Calculated properties

When Cr2PoTe2 (space group No. 15) is calculated with DFT (r2SCAN), the magnetic moment is 1.2 μB per atom.